Calculated properties

## LaIrBiO6 [P312, No. 149]
DFT-HSE06 results
average volume per atom: 14.5 A^3/atom

## Ru2Ge [Fm-3m, No. 225]
DFT-PBEsol results
formation energy: 0.29 eV atom⁻¹

## NaBrF2 [P63/mmc, No. 194], -1.5% [0001] uniaxial strain
DFT-PBEsol results
lowest zone-center optical phonon frequency (negative if imaginary): -35.92 cm^-1
mean clamped-ion dielectric constant: 2.443
static refractive index n(0) averaged over directions: 1.563
refractive index difference ne − no: 0.257

## GaAl3N3As [P3m1, No. 156]
DFT-r2SCAN results
remark: doubtful: it includes the strain energy of another functional's geometry
formation energy: -1.05 eV atom⁻¹

## RbIrSe2 [P-3m1, No. 164]
DFT (LDA) results
average volume per atom: 23.5 A^3/atom

## ZrV2N [P4/nmm], on the lattice of ZrTa2N
rSCAN results
DOS near EF (about ±0.2 eV): 0.917 states/eV per atom

## Y2IrAgC [P4/mmm, No. 123]
PET-OMat-S (machine-learned potential) results
formation energy: -0.58 eV atom⁻¹

## Pb5CdS6 [C2/m]
DFT-PBEsol results
arithmetic mean of the Voigt and Reuss shear moduli: 28.23 GPa
isotropic Young's modulus in the Voigt–Reuss–Hill (VRH) scheme: 73.30 GPa
Poisson's ratio νH in the Hill approximation: 0.298
speed of sound (longitudinal, polycrystalline): 3.617 km s⁻¹
shear sound speed (polycrystalline): 1.939 km s⁻¹

## NaSrP [R-3m, No. 166]
DFT-PBEsol results
elastic stiffness coefficient c33: 56.29 GPa
elastic stiffness coefficient c44: 17.49 GPa
Poisson's ratio νH in the Hill approximation: 0.267
speed of sound (longitudinal, polycrystalline): 4.661 km s⁻¹
shear sound speed (polycrystalline): 2.626 km s⁻¹
Debye temperature from elastic wave velocities: 282.4 K

## CsNa2SbSe4 [I-42m]
DFT-r2SCAN results
average volume per atom: 33.9 A^3/atom

## BaPt2Ni [R-3m, No. 166], in the unit cell of BaIr2Ni
HSE12s+SOC results
DOS near EF (about ±0.2 eV): 0.472 states/eV per atom
average Fermi velocity: 4.411 10⁵ m/s

## ScSO [Cmce, No. 64]
DFT (LDA) results
calculated Eg^dir: 0.864 eV